| Crystal | Space group | Case | Theory | Remark | Result |
|---|---|---|---|---|---|
| CdF₂(111) surface | - | reaction Cd* + 2 F* + 2 SiBr4(g) → Cd vacancy + CdBr2(g) + 2 SiFBr3(g) at a top Cd atom (originally bonded to 7 F), 1.50 nm² cell | RPBE//r2SCAN+rVV10 | r2SCAN+rVV10 missed its lab check on which materials etch | overall reaction energy per atom removed -0.50 eV |
| c-boron nitride | - | boron vacancies, charge -3 | r2SCAN + T-matrix | not checked against measurements; the defect's scattering is probably a little low; a charged defect's resonance can depend on the cell's size; a lower structure may have been missed; this charge state may not be the stable one | lowest resonant phonon-scattering frequency (sharp or broad, from the scattering phase shifts) 19 THz |
| initially clean Ru(101̄0) after adsorption of 13.1 S atoms per nm² | - | reaction H2S(g) → S(surface) + H2(g), 0.92 nm² cell | RPBE//r2SCAN+rVV10 | r2SCAN+rVV10 missed its lab check; a rebuilt layer, which a real surface needn't reach; r2SCAN+rVV10's magnetism here may be an artefact | mean reaction energy (from zero up to this coverage) -1.06 eV |
| gaseous ScEt2(NH2) | - | name: amidodiethylscandium | ωB97M-V//ωB97X-D3(BJ) | not checked against measurements | vertical ionization energy 8.05 eV; adiabatic ionization energy 7.28 eV; adiabatic electron affinity (the anion is rearranged) 0.18 eV; anion vertical detachment energy (the anion is rearranged) 0.52 eV |
| gallium(III) arsenide | F4̄3m, cubic | As vacancy at the As-core Lomer dislocation, Burgers vector 1/2⟨110⟩, line along ⟨110⟩, glide plane (001), core structure: 5/7 ring, one defect per 16.0 Å of line | HSE06 on r2SCAN geometries | the same calculation in r2SCAN missed its lab check in Si; includes the potential of a charged line, which depends on the cell; the crystal between the cell's cores is strongly sheared | binding energy to the dislocation (positive if they attract, Fermi level 47% of the way up the gap, charge -1 at the core and +1 in the bulk) 1.62 eV; binding energy to the dislocation (positive if they attract, charge +1) 1.39 eV; binding energy to the dislocation (positive if they attract, charge -1) 1.94 eV |
| reaction of HCl with Ga(OH)F(H₂O)–OGa(OH)₂(H₂O) (model compound for Ga₂O₃) that cleaves the Ga–O linkage in aqueous solution | - | 3 further explicit waters, etchant at 1 mol/L, its parts already together, a path on which the metal first binds the new group | ωB97M-V/C-PCM//B3LYP-D4 | this method missed its lab check; the metal has fewer neighbors than in many solids, so may react far more easily than its film; the metal may hold too few waters; ωB97M-V's barriers on metals are below measured ones; forms with a further bridge, which can be much lower, were left out | Gibbs energy barrier at 25 °C (largest rise from the reactants or any minimum reached first) 51.4 kJ/mol; log10 of the Eyring rate per bond in s⁻¹ (25 °C, 1 mol/L of preassociated etchant) 3.8 |
| gaseous SeOCl | - | name: chlorooxoselenium | binary-encounter-Bethe (BEB) theory on G0W0 levels//ωB97X-D3(BJ) | not checked against measurements | electron-impact ionization rate coefficient (Maxwellian electrons, kT = 2 eV) 1.7e-16 m³/s; electron-impact ionization rate coefficient (Maxwellian electrons, kT = 3 eV) 1.5e-15 m³/s; electron-impact ionization rate coefficient (Maxwellian electrons, kT = 5 eV) 1.1e-14 m³/s; electron-impact ionization rate coefficient (Maxwellian electrons, kT = 10 eV) 5.8e-14 m³/s |
| AlTa₂C | P6₃/mmc, hexagonal | Fᵢ, most stable site, F next to 3 Al and 2 Ta | DFT (r2SCAN) | - | vibrational energy ħω of F in the fixed host (lowest of three modes) 22 meV; vibrational energy ħω of F in the fixed host (middle of three modes) 22 meV; vibrational energy ħω of F in the fixed host (highest of three modes) 44 meV |